## (0001) surface of titanium carrying 7.6 F per nm² on the terrace, etch step *TiF3 + *F → TiF4(g) (the Ti is an adatom, and takes F from the terrace), 1.19 nm² cell
RPBE//r²SCAN+rVV10 results
remark: not checked against measurements; a higher saddle may lie on the way; its electronic state is in doubt; r2SCAN+rVV10's magnetism here may be an artefact
activation energy: 0.90 eV
activation energy of the reverse reaction, measured from the adsorbed products: 0.52 eV
overall barrier including desorption (largest rise from any state to a later one): 2.22 eV

## (0001) surface of α-Al2O3, hydroxylated with 15.3 bridging OH per nm², reaction O-H* + Sn(iPr)(NMe2)3 → O-Sn(iPr)(NMe2)2* + HNMe2 (first ligand exchange), 1.37 nm² cell
r²SCAN+rVV10 results
remark: this method missed its lab check on barriers; the saddle may be that of another motion
activation energy from the adsorbed state: 0.71 eV
energy of the activated complex with the isolated reactants taken as zero: -0.60 eV
reverse barrier height measured from the adsorbed product state: 0.08 eV

## α-cristobalite SiO2(101) slab with 4.9 single Si–OH groups per square nanometer of surface, reaction O-Ge(OEt)3* + Te(SiMe3)2 → O-Ge(OEt)2(Te(SiMe3))* + SiMe3(OEt) (ligand swap with a co-reactant; following O-H* + Ge(OEt)4 → O-Ge(OEt)3* + EtOH; the grafted Ge is bonded to one O of the surface), 1.63 nm² cell
rev-vdW-DF2//r²SCAN+rVV10 results
remark: not checked against measurements
activation energy from the adsorbed state: 1.19 eV
energy of the activated complex with the isolated reactants taken as zero: 0.56 eV
reverse barrier height measured from the adsorbed product state: 1.94 eV
overall energy barrier including desorption (largest rise from any state to a subsequent one): 1.19 eV

## InF3(01-12), ligand transfer F* + GaCl3 → Cl* + GaFCl2, which hands Cl to a top In atom (originally bonded to 6 F), 1.17 nm² cell
HSE06-D3(BJ)//r²SCAN+rVV10 results
remark: r2SCAN+rVV10 missed its lab check on barriers; a higher saddle may lie on the way
activation energy from the adsorbed state: 0.85 eV
relative energy of the transition state, with the separated reactants as zero: -0.85 eV
activation energy of the reverse reaction, measured from the adsorbed products: 0.14 eV

## bare InP(110), reaction AlMe3 → AlMe2* + Me* (dissociative adsorption), 1.47 nm² cell
r²SCAN+rVV10 results
remark: this method missed its lab check on barriers
activation energy from the adsorbed state: 0.46 eV
ΔE‡ measured from the infinitely separated reactants: -0.99 eV
barrier for the reverse reaction: 0.32 eV

## β-Si3N4(0001) slab with 6.0 NH2 and 6.0 NH surface sites per nm², reaction N-AlEt2* + NH3 + NH3 → N-AlEt(NH2)* + C2H6 + NH3 (co-reactant's ligand exchange; following N-H* + AlEt3 → N-AlEt2* + C2H6; the grafted Al is bonded to one N and two NH2 of the surface), 1.50 nm² cell
r²SCAN+rVV10 results
remark: this method missed its lab check on barriers; other bonds change too
activation energy from the adsorbed state: 1.27 eV

## bare Ge(111), with adatoms and rest atoms (2×2), etch step COF2(g) → COF (on 1 Ge) + F (on 1 Ge) (COF2 breaking its C-F bond), 1.66 nm² cell
HSE06-D3(BJ)//r²SCAN+rVV10 results
remark: not checked against measurements; other bonds change too
reaction barrier with an intermediate as the reference: 0.69 eV
transition-state energy minus the sum of the isolated reactant energies: 0.18 eV
reverse activation barrier: 1.64 eV
Ea,overall (largest value of later-state energy minus earlier-state energy): 0.69 eV

## clean AlN(000-1)-2×2 with Al adatoms, reaction C3H8(g) → CH(CH3)2* + H* (dissociative adsorption; CH(CH3)2 goes to the Al adatom and H to the N rest atom) at an adatom and the nearest rest atom (bare Al and bare N), 1.00 nm² cell
RPBE//r²SCAN+rVV10 results
remark: r2SCAN+rVV10 missed its lab check on barriers
activation energy from the adsorbed state: 1.25 eV
ΔE‡ measured from the infinitely separated reactants: 1.24 eV
barrier for the reverse reaction: 2.98 eV

## ZrO2(001) (monoclinic, clean surface), etch step *Zr + *OH + HCl(g) → *Zr-Cl + H2O(g) (HCl turning OH into H2O; once the site has reacted with 1 HCl), 1.07 nm² cell
r²SCAN+rVV10 results
remark: not checked against measurements; a lower path may exist; the reference surface relaxed to a lower form; the surface is metastable, as it has a lower form
activation energy from the adsorbed state: 0.39 eV
transition-state energy minus the sum of the isolated reactant energies: -0.24 eV
reverse activation barrier measured from an intermediate state: 0.41 eV

## glassy HfAl2O5, reaction Hf-O + NH3 → Hf-NH2 + H-O of one molecule with one Hf-O bond, at one 1.96 Å bond picked for a low product, with the attacked Hf bonded to 6 O, and the leaving O to 2 Hf at an angle of 139° to the bond
rev-vdW-DF2 on r²SCAN+rVV10 geometries results
remark: barely checked against measurements; a learned potential made the glass; other bonds change too; probably about 0.2 eV too low, to judge by coupled cluster on molecules; the search is unsure in glasses with a metal; includes the molecule's move from another atom, where it may react more easily; leaves out any barrier to the bond's final parting
activation energy Ea from the lowest-energy pre-reaction state at the bond: 1.03 eV

## H:GaP(001)-2×2, reaction Mg(C5H5)2(g) + H* → MgC5H5* + C5H6(g) (exchange with a surface group; the molecule's C atom bonds to the surface group's H atom, and the rest of the molecule stays on the surface) at a surface P atom, one H on each dimer, 1.18 nm² cell
rev-vdW-DF2//r²SCAN+rVV10 results
remark: not checked against measurements
activation energy from the adsorbed state: 0.64 eV
ΔE‡ measured from the infinitely separated reactants: -0.01 eV
reverse reaction barrier relative to the adsorbed product state: 0.12 eV
overall energy barrier including desorption (largest rise from any state to a later one): 0.74 eV

## NiCl2(10-14), ligand transfer Cl* + Sn(acac)2 → acac* + SnCl(acac), which hands acac to a top Ni atom (originally bonded to 5 Cl), 1.44 nm² cell
RPBE//r²SCAN+rVV10 results
remark: r2SCAN+rVV10 missed its lab check on barriers; a lower path may exist; crowded by its periodic images; no saddle was found; the barrier may be largely the molecule's release from another site
activation energy from the adsorbed state: -0.36 eV

## otherwise clean Si0.5Ge0.5(001)-2×1, strained to the lattice of Si (−2.0%), reaction SbH* → Sb* + H* (decomposition of an adsorbed fragment; the group's H moves to a surface Si atom that is two bonds from its site) bridging the two atoms of one dimer (Si and Si), 2.36 nm² cell
r²SCAN+rVV10 results
remark: this method missed its lab check on barriers; one random arrangement of the alloy
activation energy: 0.33 eV
barrier for the reverse reaction: 0.57 eV

## Si(100)(2×1) with two Cl atoms per dimer (one on each Si), etch step (*Si)2(*SiCl)SiCl + CF3(g) → (*Si)(*SiCl)SiCl(CF3) + *Si• (CF3• breaking the Si-Si back bond), 1.18 nm² cell
r²SCAN+rVV10 results
remark: this method missed its lab check on barriers; a higher saddle may lie on the way; a lower path may exist; semilocal DFT tends to lower or remove radicals' barriers
activation energy from the adsorbed state: 0.87 eV
transition-state energy minus the sum of the isolated reactant energies: 0.72 eV
reverse activation barrier: 0.83 eV
Ea,overall (largest value of later-state energy minus earlier-state energy): 0.87 eV

## anatase TiO2(001) with a terminal hydroxyl coverage of 4.7 OH/nm², reaction (O)2Ti(NMe2)2* + H2O → (O)2Ti(NMe2)(OH)* + HNMe2 (co-reactant's ligand exchange; following O-H* + Ti(NMe2)4 → O-Ti(NMe2)3* + HNMe2 and then O-H* + O-Ti(NMe2)3* → (O)2Ti(NMe2)2* + HNMe2; the grafted Ti is bonded to two O of the surface), 1.28 nm² cell
ωB97M-V//r²SCAN+rVV10 results
remark: r2SCAN+rVV10 missed its lab check on barriers; other bonds change too; the starting fragment isn't quite the equation's
activation energy from the adsorbed state: 0.85 eV

## TiN(111) where the next N layer is entirely NH, reaction N-TiI3* + NH3 → N-TiI2(NH2)* + HI (co-reactant's ligand exchange; following N-H* + TiI4 → N-TiI3* + HI; the grafted Ti is bonded to one N and two NH of the surface), 0.93 nm² cell
r²SCAN+rVV10 results
remark: this method missed its lab check on barriers; a higher saddle may lie on the way; the reference surface isn't in its lowest form
activation energy from the adsorbed state: 1.83 eV
ΔE‡ measured from the infinitely separated reactants: 1.07 eV
activation energy of the reverse reaction starting from an intermediate: 0.26 eV
overall energy barrier including desorption (largest rise from any state to a later one): 2.02 eV

## hydroxylated β-Ga2O3(010), with 5.8 terminal OH and 5.8 bridging OH per nm², reaction O-H* + AlMe3 → O-AlMe2* + CH4 (first ligand exchange), 1.37 nm² cell
ωB97M-V//r²SCAN+rVV10 results
remark: r2SCAN+rVV10 missed its lab check on barriers
activation energy from the adsorbed state: 0.67 eV
ΔE‡ measured from the infinitely separated reactants: -0.86 eV
reverse reaction barrier relative to the adsorbed product state: 2.40 eV

## clean GaAs(001)-β2(2×4), reaction Zn(C2H5)2(g) → ZnC2H5* + C2H5* (dissociative adsorption; ZnC2H5 goes to the As atom and C2H5 to the Ga atom) at a threefold atom at the trench's edge and the dimer atom that it bears (bare Ga and bare As), 2.55 nm² cell
r²SCAN+rVV10 results
remark: this method missed its lab check on barriers; no saddle was found; the barrier from the intact adsorbed state is unknown
activation barrier from the start of the path: 0.00 eV

## unpassivated Au(111) surface, reaction TiCl4 → TiCl3* + Cl* (dissociative adsorption), 1.16 nm² cell
r²SCAN+rVV10 results
remark: this method missed its lab check on barriers
activation energy from the adsorbed state: 0.52 eV
ΔE‡ measured from the infinitely separated reactants: -0.16 eV
barrier for the reverse reaction: 0.13 eV
overall kinetic barrier (largest cumulative energy climb between any state and a later one): 0.52 eV

## AlOF in the amorphous phase, ligand transfer F* + AlCl3 → Cl* + AlFCl2, which hands Cl to a top Al atom (originally bonded to 4 F and 2 O), 1.39 nm² cell
ωB97M-V//r²SCAN+rVV10 results
remark: r2SCAN+rVV10 missed its lab check on barriers; a higher saddle may lie on the way; one site of one small amorphous model; the saddle covers only part of the step; the saddle may be that of another motion; the starting site has a lower form
activation energy from the adsorbed state: 1.19 eV
relative energy of the transition state, with the separated reactants as zero: -0.59 eV
activation energy of the reverse reaction, measured from the adsorbed products: 1.07 eV

## unpassivated Ta(110) surface, reaction Me* → CH2* + H* (ligand's decomposition on a metal; following CH4 → Me* + H), 1.23 nm² cell
RPBE//r²SCAN+rVV10 results
activation energy: 0.44 eV
barrier for the reverse reaction: 0.98 eV

## β-ZrF4 (100) surface, ligand transfer F* + HCOOH → HCOO* + HF, which hands HCOO to a top Zr atom (originally bonded to 6 F), 1.54 nm² cell
ωB97M-V//r²SCAN+rVV10 results
remark: r2SCAN+rVV10 missed its lab check on barriers; the saddle may be that of another motion
activation energy from the adsorbed state: 1.31 eV
relative energy of the transition state, with the separated reactants as zero: -0.27 eV
activation energy of the reverse reaction, measured from the adsorbed products: 0.04 eV

## amorphous MgSiO3, reaction Mg-O + H2 → Mg-H + H-O of one molecule with one Mg-O bond, at one 2.01 Å bond picked for a low transition state, with the attacked Mg bonded to 4 O, and the leaving O to 1 Si and 3 Mg at angles of 88°, 91° and 122° to the bond
r²SCAN on r²SCAN+rVV10 geometries results
remark: barely checked against measurements; a learned potential made the glass; other bonds change too; probably about 0.2 eV too low, to judge by coupled cluster on molecules; the search is unsure in glasses with a metal; a higher saddle may lie on the way
activation energy Ea from the lowest-energy pre-reaction state at the bond: 0.85 eV

## GaN(10-10) with NH2 and H coadsorbed on all surface Ga and N sites, respectively (one per site), reaction NH2* + HCOOH → O2CH* + NH3 (surface group's replacement), 0.99 nm² cell
RPBE//r²SCAN+rVV10 results
remark: not checked against measurements; a barrierless path may exist; a higher saddle may lie on the way; the saddle covers only a later part of the step
Ea from the initial state of the path: 1.00 eV
energy of the activated complex with the isolated reactants taken as zero: 0.50 eV

## glassy Zn2SiO4, reaction Zn-O + HF → Zn-F + H-O of one molecule with one Zn-O bond, at one 1.95 Å bond picked as typical, with the attacked Zn bonded to 4 O, and the leaving O to 1 Si and 2 Zn at angles of 109° and 135° to the bond
PBE0-D3(BJ) on r²SCAN+rVV10 geometries results
remark: barely checked against measurements; a learned potential made the glass; other bonds change too; probably about 0.2 eV too low, to judge by coupled cluster on molecules; the search is unsure in glasses with a metal; includes the molecule's move from another atom, where it may react more easily; the attacked bond doesn't fully break; a higher saddle may lie on the way
activation energy Ea from the lowest-energy pre-reaction state at the bond: 1.07 eV

## (100)-oriented LiF surface, ligand transfer F* + BFCl2 → Cl* + BF2Cl, which hands Cl to a top Li atom (originally bonded to 5 F), 1.18 nm² cell
ωB97M-V//r²SCAN+rVV10 results
remark: r2SCAN+rVV10 missed its lab check on barriers; a higher saddle may lie on the way; a lower path may exist; the saddle covers only a later part of the step
activation energy from the adsorbed state: 0.59 eV
relative energy of the transition state, with the separated reactants as zero: -0.34 eV

## amorphous sp²-bonded BN, reaction B-N + H2S → B-SH + H-N of one molecule with one B-N bond, at the bond with the lowest transition state found
PBE0-D3(BJ) on r²SCAN+rVV10 geometries results
remark: barely checked against measurements; the glass is a bond-switching model; probably about 0.2 eV too low, to judge by coupled cluster on molecules
activation energy Ea from the lowest-energy pre-reaction state at the bond: 0.59 eV

## H-terminated diamond(100)-(2×1) with one H per dimer atom, etch step (*C)2(*CH)CH + I(g) → (*C)2(*CH)C• + HI(g) (I• taking H), 1.01 nm² cell
r²SCAN+rVV10 results
remark: this method missed its lab check on barriers; no saddle was found; semilocal DFT tends to lower or remove radicals' barriers; the gas has taken charge in one state, which semilocal DFT tends to put too low
activation energy from the adsorbed state: 1.73 eV

## clean AlSb (110), reaction Al(CH3)3(g) → Al(CH3)2* + CH3* (dissociative adsorption; Al(CH3)2 goes to the Sb atom and CH3 to the Al atom) at two bonded surface atoms (bare Al and bare Sb), 1.61 nm² cell
HSE06-D3(BJ)//r²SCAN+rVV10 results
remark: r2SCAN+rVV10 missed its lab check on barriers
activation energy from the adsorbed state: 0.14 eV
ΔE‡ measured from the infinitely separated reactants: -1.24 eV
barrier for the reverse reaction: 0.41 eV

## clean bixbyite Y2O3(111) surface, etch step *Y + *OH + HCl(g) → *Y-Cl + H2O(g) (HCl turning OH into H2O; once the site has reacted with 1 HCl), 1.94 nm² cell
r²SCAN+rVV10 results
remark: not checked against measurements
activation energy from the adsorbed state: 0.47 eV
transition-state energy minus the sum of the isolated reactant energies: 0.12 eV
activation energy of the reverse reaction starting from the adsorbed products: 1.16 eV
overall energy barrier (largest increase from any state to a subsequent one, including desorption): 0.64 eV

## glassy CaMgSi2O6, reaction Si-O + HF → Si-F + H-O of one molecule with one Si-O bond, at one 1.65 Å bond picked as typical, with the attacked Si bonded to 4 O, and the leaving O to 2 Si at an angle of 121° to the bond
rev-vdW-DF2 on r²SCAN+rVV10 geometries results
remark: barely checked against measurements; a learned potential made the glass; other bonds change too; probably about 0.2 eV too low, to judge by coupled cluster on molecules; the search is unsure in glasses with a metal; includes the molecule's move from another atom, where it may react more easily
activation energy Ea from the lowest-energy pre-reaction state at the bond: 1.77 eV

## otherwise uncovered (110) surface of GaSb, reaction C(CH3)3* → H* + CH2C(CH3)2(g) (β-hydride elimination; the group's β H atom goes to a surface Sb atom that is bonded to its site) at two bonded surface atoms (Ga-C(CH3)3 and bare Sb), 1.58 nm² cell
rev-vdW-DF2//r²SCAN+rVV10 results
remark: not checked against measurements; a lower path may exist
Ea,fwd, largest local-minimum-to-saddle rise: 1.91 eV
reverse reaction barrier relative to the adsorbed product state: 0.57 eV